Computed values

With PBE0-D3(BJ)//ωB97X-D3(BJ), we obtain for the gas-phase dissociative electron attachment e⁻ + SiPh(OMe) → Si(OMe) + Ph⁻ (remark: not checked against measurements) a thermodynamic threshold (T = 0 K) of 2.66 eV.
With HSE06-D3(BJ)//r²SCAN+rVV10, we obtain for the reaction Al* + 3 F* + 3 SiH4(g) → Al vacancy + AlH3(g) + 3 SiH3F(g) at a top Al atom (originally bonded to 3 O and 3 F) on fluorinated α-Al$_2$O$_3$(0001) with 15.3 F/nm² (A = 1.37 nm² per surface cell) (remark: r2SCAN+rVV10 missed its lab check on which materials etch) an overall reaction energy per atom removed of 6.42 eV.
Calculations on Pca2₁ Hf$_{0.5}$Zr$_{0.5}$O$_2$ ((001)-oriented film at +2% biaxial strain, single Hf$_{16}$Zr$_{16}$O$_{64}$ special quasirandom structure) with r²SCAN+rVV10 yield an average Born effective charge of Hf of 5.24 e, an average Born effective charge of Zr of 5.32 e and an average Born effective charge of O of -2.64 e.
Calculations on the reaction O-[C3H9Si]* + MoCl5 → O-MoCl4* + [C3H9Si]Cl at a full inhibitor layer of (dimethylamino)trimethylsilane (bound by SiMe3(NMe2) + H* → SiC3H9* + C2H7N; 2.5 per nm²) on amorphous HfO2 with 6.7 OH per nm² (1.19 nm² cell) with r²SCAN+rVV10 (remark: an unconfirmed saddle; one patch of a glass that a learned potential made; other bonds change too) yield a transition-state Si–Cl distance (reacting atoms) of 2.38 angstrom, a transition-state Mo–O distance (reacting atoms) of 1.76 angstrom, a transition-state Si–O distance (reacting atoms) of 2.12 angstrom and a transition-state Mo–Cl distance (reacting atoms) of 2.53 angstrom.
With r²SCAN-D4//ωB97X-D3(BJ), we obtain for the gas-phase ion-pair dissociation e⁻ + PdI$_2$ → PdI⁺ + I⁻ + e⁻ (remark: not checked against measurements; a ground state's spin is unsure) a thermodynamic threshold (T = 0 K) of 7.47 eV.
With rev-vdW-DF2, we obtain for CH$_4$* → CH$_3$* + H* on Mo(321) precovered with 5.4 C/nm² (lateral cell area: 1.11 nm²) (remark: the layer has a lower arrangement that the search missed; the surface itself rearranges; counts from the reactant's rearranged layer) a C-H bond length in the transition state (breaking bond) of 1.50 angstrom, an imaginary frequency of the transition state (magnitude, rigid slab) of 1029 cm-1, a q$_{ads}$(TS), net Bader charge of -0.32 e and a ZPE difference between transition state and initial state of -0.15 eV.
With HSE06-D3(BJ)//r²SCAN+rVV10, we obtain for the reaction PH3(g) → PH2* + H* (dissociative adsorption) at the two atoms of one dimer (bare Si and bare Si) on clean Si(001)-2×1, with one Sb atom in the nearest like top site that isn't bonded to the site (2.36 nm² cell) (remark: not checked against measurements; the adsorbed state is at another site) an E$_{ads}$ before reaction (negative = bound) of -1.43 eV.
With r²SCAN+rVV10, we obtain for Sc-doped monoclinic Hf$_{0.5}$Zr$_{0.5}$O$_2$ (P21/c) with Sc on 12.5% of cation sites and charge-compensating vacancies on 3.12% of O sites (ε$_{xx}$ = ε$_{yy}$ = +2% referred to the polar phase's (111) plane, this phase's own lowest-energy orientation, one SQS realization, Hf$_{14}$Zr$_{14}$Sc$_4$O$_{62}$) an average AIM (Bader) charge of Sc of 2.11 e, an average AIM (Bader) charge of Hf of 2.71 e, an average AIM (Bader) charge of Zr of 2.67 e and an average AIM (Bader) charge of O of -1.35 e.
Calculations on the reaction Zr-O + HF → Zr-F + H-O of one molecule with one Zr-O bond in non-crystalline Zr$_2$Al$_2$O$_7$ (for cleavage of one typical Zr–O bond of length 2.28 Å, Zr center bound to 8 O, departing O bound to 2 Al and 2 Zr, angles at O of 99°, 102° and 135° to the bond) with r²SCAN+rVV10 (remark: a learned potential made the glass; other bonds change too; the molecule falls apart with no barrier; the attacked bond doesn't fully break) yield a ZPE correction to ΔE$_{rxn}$ (relative to the separated gas molecule and glass) of 0.13 eV.
Calculations on gaseous Ge(OMe) (name: methoxogermanium) with binary-encounter-Bethe (BEB) theory on Hartree-Fock orbitals with an ωB97M-V threshold (remark: not checked against measurements) yield a total electron impact ionisation cross-section at 8 eV of 0.316 Å², a total electron impact ionisation cross-section at 10 eV of 0.823 Å², a total electron impact ionisation cross-section at 12 eV of 1.27 Å², a total electron impact ionisation cross-section at 15 eV of 2.21 Å², a total electron impact ionisation cross-section at 20 eV of 3.83 Å² and a total electron impact ionisation cross-section at 30 eV of 6.13 Å².
Calculations on the reaction Si-H* + ZrCl4 → Si-ZrCl3* + HCl (ligand exchange on a hydrogen-ended surface) on Si(111) slab whose topmost Si atoms each carry one H (lateral cell size 1.15 nm²) with r²SCAN+rVV10 (remark: not checked against measurements) yield an adsorption energy E$_{ads}$ of the reactant (negative = exothermic) of -0.38 eV, a reaction energy from separated reactants to separated products of 1.45 eV, a relative energy of the adsorbed product state before desorption (separated reactants = 0) of 1.28 eV and an energy cost of releasing the product molecule from the surface into the gas phase of 0.17 eV.
Calculations on AsH3 adsorbed on bare C54-TiSi2(001) (coverage 0.64 per nm², intact) with rev-vdW-DF2 (remark: not checked against measurements; the thin slab distorts; the surface is metastable, as it has a lower form; at best metastable, as a reacted form is lower in r2SCAN+rVV10) yield an adsorption energy, defined as E(adsorbate/surface) − E(surface) − E(free adsorbate) of -0.91 eV.
With r²SCAN on PBEsol geometries, we obtain for Hf_Al at the 60° 1/2⟨110⟩ dislocation in aluminium [Fm$\bar{3}$m, #225] (b = 1/2⟨110⟩, ξ ∥ ⟨110⟩, (111) glide plane, defect repeated periodically every 8.5 Å along the line) (remark: this method missed its lab check) a defect–dislocation binding energy, positive for attraction of 0.27 eV.
With r²SCAN on HSE06 geometries, we obtain for a pair made of a vacant oxygen site and a magnesium-for-silicon substitution in low quartz (silicon(IV) oxide) (charge -1, spin 1/2, about C1 symmetry, nucleus: O with 1 Si at 1.56 Å and 1 Mg at 1.84 Å, 3.38 Å from the atom with the most spin) (remark: in a test radical the isotropic part was over 25% off the all-electron value) an isotropic hyperfine interaction with the oxygen-17 nucleus of -15.7 MHz and a ¹⁷O dipolar hyperfine coupling T (A∥ = a$_{iso}$ + 2T) of -3.37 MHz.
Calculations on Si substituted for W at the (211) twin boundary of C11b-type WSi$_2$ (boundary-plane supercell of 0.85 nm² containing one antisite atom) with RPBE (remark: not checked against measurements) yield a min E$_{seg}$ vs. substitutional solute in bulk WSi$_2$ (E$_{seg}$ < 0: segregation favored) of -2.24 eV.
Calculations on Pb-doped Ge (Fd-3m, 6.8×10²⁰ cm⁻³, 1.56 at.% substitutional Pb) (periodic neutral impurities, r2SCAN lattice of the undoped host, spin-orbit coupling neglected, conduction band minimum taken at the L point) with r2SCAN meta-GGA (remark: not checked against measurements) yield a Γ-valley offset from the conduction band edge in the undoped material of -0.062 eV, a change with doping in the energy of the zone-centre valley relative to the conduction band edge of 0.008 eV, an energy above the CBM of the electron valley 0.81 of the way from the zone center to X, without doping of 0.346 eV and a change with doping in the height above the conduction band edge of the valley lying 0.81 of the way from Γ to X of -0.005 eV.
Calculations on B4 zinc monoxide (T = 300 K, BTE-RTA) with r²SCAN + Boltzmann transport (3- and 4-phonon and isotope scattering) yield a phonon frequency at 10% cumulative lattice thermal conductivity of 0.88 THz, a phonon frequency at 50% cumulative lattice thermal conductivity of 2.3 THz and a phonon frequency at 90% cumulative lattice thermal conductivity of 4.8 THz.
Calculations on the second intermediate in the aqueous cleavage of the Ge-O bond of Ge(OH)2F-OSiH3 (a cluster model of SiGe's oxide) by water (3 further explicit waters, in pure water, associative path; at this point: adduct) with B3LYP-D4/C-PCM yield an internuclear distance of the scissile Ge–O bond to the leaving group of 1.884 angstrom.
Calculations on an iridium interstitial defect in 4H-carborundum (spin-polarized, total moment 1 μB at charge state +2 and 0 μB at charge state +1, not the lowest-energy structure but a metastable one at charge state +2) with DD-r²SCAN (remark: one charge is never the lowest (negative U); such values missed their lab check) yield a vertical photoluminescence energy for electron capture at charge +2 of 2.58 eV, a vertical excitation energy from the defect level to the CBM, initial charge state +1 of 3.46 eV and a vertical hole photoionization energy of the defect in charge state +2 of 0.92 eV.
With HSE06 hybrid DFT, we obtain for interstitial N in monoclinic ZrO2 [P21/c] (charge -2, spin 1/2, about C1 symmetry, nucleus: Zr with 7 O at 2.08 to 2.40 Å and 1 N at 2.12 Å, 2.12 Å from the atom with the most spin) (remark: this charge is never the stable one; the isotropic part lacks core polarization) an anisotropic component (A∥ − A$_{iso}$)/2 of the ⁹¹Zr hyperfine tensor of 0.25 MHz.
Calculations on an extra Mn atom in amorphous SiO2 (charge +2, Fermi level at mid-gap, mean over cells' lowest sites) with r²SCAN+rVV10 on r²SCAN geometries (remark: not checked against measurements; a learned potential made the glass) yield an incorporation energy with respect to bulk Mn of 1.91 eV and an E$_{sol}$ vs. isolated Mn atom of -1.54 eV.
Calculations on the reaction [CHO2]* + MoCl5 → Cl* + [CHO2]MoCl4 at a full inhibitor layer of HCOOH (bound by HCOOH + NH2* → CHO2* + NH3; 4.3 per nm²) on amorphous Si$_3$N$_4$ with 4.3 NH$_2$ and 4.3 NH per 100 Å² of surface (slab cell with a surface area of 1.16 nm²) with r²SCAN+rVV10 (remark: one patch of a glass that a learned potential made; the slab has a lower form) yield a transition-state Mo–O distance (reacting atoms) of 2.11 angstrom, a transition-state Cl–Si distance (reacting atoms) of 2.38 angstrom, a transition-state Mo–Cl distance (reacting atoms) of 2.41 angstrom and a transition-state O–Si distance (reacting atoms) of 2.08 angstrom.
Calculations on gaseous CCl2BrI (name: bromodichloroiodomethane) with ωB97M-V//ωB97X-D3(BJ) yield an iodine 5p content of the orbital containing the added electron in the relaxed negative ion of 29 %, a carbon 2p content of the orbital containing the added electron in the relaxed negative ion of 28 %, a carbon 2s content of the orbital containing the added electron in the relaxed negative ion of 15 %, a chlorine 3p content of the orbital containing the added electron in the relaxed negative ion of 14 %, a bromine 4p content of the orbital containing the added electron in the relaxed negative ion of 8 % and a fraction of the relaxed anion's excess-electron orbital outside the occupied free-atom shells of 5 %.
With PBE0-D3(BJ), we obtain for the gas-phase reaction Ir(MeCp)(cod) → Ir(cyclo[CH2CH2CHCHCH2CHCHCH])(MeCp) + H (cod: 1,5-cyclooctadiene) (remark: not checked against measurements) a ΔH$_{rxn}$ at 298 K of 367.9 kJ mol⁻¹ and a reaction entropy at 298 K and 1 bar of 123 J/(mol K).